formula; symmetry; case; functional; remark; result
In2Ga3As5; Imm2; +3% biaxial strain in the (001) plane, other dimensions held; WC; -; "energy relative to the unstrained structure 18.37 meV/atom; mean biaxial stress (tension positive) 3.586 GPa"
Cd2PbSe2Te; P3m1, No. 156; with the lattice vectors of PbSn2Se2Te; r²SCAN; doubtful; theoretical minimum direct band gap 0.669 eV
In2CaSiO6; Cc, No. 9; -3.6% biaxial strain in (001), no Poisson relaxation; r²SCAN; -; "energy relative to the unstrained structure 27.27 meV/atom; mean biaxial stress (tension positive) -9.577 GPa"
Ta2TiWO8; Cm, No. 8; with the lattice vectors of WTiV2O8; TM; -; electronic DOS in a window of about ±0.4 eV centered on the Fermi energy 0.179 states/eV per atom
MoV2SrO8; C2/m, No. 12; (010) in-plane biaxial strain of -2.25%; r²SCAN; -; magnetic moment per atom 0.2 μB per atom
In2Ga2PAs3; Cc; P1 order with 58% unlike pairs; HSE; -; total-energy difference E − E(ordered Cmm2) 5.548 meV/atom
SnHf3; P63/mmc, No. 194; -; MACE-MPA-0 (machine-learned potential); doubtful: the cell is unstable against strain in DFT; "elastic stiffness c44 36.81 GPa; Poisson's ratio (Hill) 0.373; polycrystalline longitudinal elastic wave velocity vl 3.526 km s⁻¹; shear sound speed (polycrystalline) 1.585 km s⁻¹; θD from elastic constants 190.9 K"
Cu2ZnGa2S5; Cm; -1.2% biaxial strain in the (010) plane; r²SCAN; -; electron effective mass 0.19 mₑ
Ir6ZrHf2Sc3; Cmmm, No. 65; -; r2SCAN+SOC; -; E_f -1.0 eV atom⁻¹
Hg2Mg2S3Se; Cmm2, No. 35; -; GAM; -; electron effective mass 0.16 mₑ
Ni5ZrSc4; P4/mmm, No. 123; -; MACE-MPA-0 (machine-learned potential); -; lowest q = 0 optical phonon frequency ν_opt (minus sign if imaginary) 49.64 cm^-1
ZnCdMg2S4; Cm, No. 8; -; PET-MAD-S 1.6 (machine-learned potential); without LO-TO splitting; highest phonon wavenumber at q = 0 (without LO–TO splitting) 355 cm^-1
NbRbCl6; C2/m, No. 12; -; PET-OMat-S (machine-learned potential); without LO-TO splitting; highest phonon wavenumber at q = 0 (without LO–TO splitting) 348 cm^-1
Pr2CuN3; Immm; -; SevenNet-0 (machine-learned potential); -; E_f -0.7 eV atom⁻¹
Al2Rh4FeIn; P4/mmm, No. 123; -; GGA-PBEsol; not the ground state; "electronic DOS in a window of about ±0.2 eV centered on the Fermi energy 0.576 states/eV per atom; spin polarization around the Fermi energy -61.19 %; Voigt–Reuss–Hill shear modulus 81.04 GPa; modulus of elasticity (Hill average) 214.8 GPa; elastic stiffness c11 326.2 GPa; elastic stiffness c12 121.8 GPa"
C22H24Se4; P-1, No. 2; -; r2SCAN+rVV10; -; orientationally averaged effective hole mass (harmonic average) 1.870 mₑ
MgSb4O8; P-1, No. 2; with the lattice vectors of MgBi4O8; r²SCAN; -; theoretical band gap Eg 1.7 eV
anticotunnite Li2O; -; (100) in-plane biaxial strain of +3%; AM05; -; orientationally averaged effective hole mass (harmonic average) 1.536 mₑ
AuMgSb; F-43m, No. 216; (001) in-plane biaxial strain of +2%; HSEsol; -; "electronic DOS in a window of about ±0.2 eV centered on the Fermi energy 0.093 states/eV per atom; energy relative to the unstrained structure 4.993 meV/atom; mean biaxial stress (tension positive) 1.768 GPa"
Al4Ni5Mo; P4/mmm, No. 123; (001) in-plane biaxial strain of +0.5%; r²SCAN; -; atomic volume 12 Å^3/atom
C14H14N4O6; P-1, No. 2; under uniaxial strain of +3% in the [100] direction; rVV10; -; lowest q = 0 optical phonon frequency ν_opt (minus sign if imaginary) 43.19 cm^-1
PbGaCa; P63/mmc, No. 194; -; WC; -; electronic DOS in a window of about ±0.4 eV centered on the Fermi energy 0.165 states/eV per atom
Ga5ScN6; Pmm2; -; PET-OMat-S (machine-learned potential); -; atomic volume 12 Å^3/atom
C6H5BrN2; P-1, No. 2; -; r2SCAN+D3(BJ); -; "Voigt–Reuss–Hill shear modulus 3.03 GPa; modulus of elasticity (Hill average) 8.35 GPa; Poisson's ratio (Hill) 0.378"
Nb3Te2; I4/mmm, No. 139; under uniaxial strain of -1.5% in the [110] direction; rev-vdW-DF2; -; atomic volume 22 Å^3/atom
OsGaO4; P21/c; +1% biaxial strain in the (100) plane; r²SCAN; -; "a-axis length 5.434 Å; lattice constant b 4.557 Å; lattice parameter c 5.531 Å; volumetric mass density 8.476 g/cm^3; average nearest-neighbor distance ⟨dNN⟩ 1.944 Å; shortest Os–neighbor distance in the first coordination shell 1.931 Å"
Pt3Fe5Mn2; P2/m, No. 10; -; MACE-MPA-0 (machine-learned potential); -; lowest q = 0 optical phonon frequency ν_opt (minus sign if imaginary) 52.19 cm^-1
Zr4C2PSe; P-6m2, No. 187; with the lattice vectors of Ti4C2PSe; HSE; -; theoretical band gap Eg 0.0 eV
Ba5Ga5Sn; P-6m2; +3.6% biaxial strain in the (0001) plane, other dimensions held; HSE; -; theoretical band gap Eg 0.0 eV
WGaInO6; P-31c, No. 163; -; HSE06+BSE; -; "lowest direct exciton binding energy 0.651 eV; EX (lowest bright state) 3.748 eV; real part of the complex refractive index at 589 nm with excitonic effects 2.382"
IrCs4S4; C2/m, No. 12; +3% axial strain along [100] at fixed cross-section; r2SCAN+D3(BJ); not the ground state; theoretical band gap Eg 0.2 eV
TiPt4Cu; F-43m; -; GGA-PBEsol; -; "volumetric mass density 15.45 g/cm^3; average nearest-neighbor distance ⟨dNN⟩ 2.712 Å; a-axis length 7.264 Å; average Pt-site bond length (6 nearest neighbors) 2.568 Å"